We ran DFT-HSE06 on a sheet of SnGe5S4Se8 and found that its ionization energy is 6.2 eV.
We ran EV93 on a RbCl3(100) slab in P-1, #2 (16.5 Å thin film) and found that its ionization energy is 6.6 eV.